Crystal; Theory; Stacking-fault energy slope [mJ/m² per at.%]; Pure-metal stacking-fault energy [mJ/m²]; Volume increase per atom of solute in solid solution [Å3]
Cu(Al) solid solution; r²SCAN; -4.27; 51.1; 2.64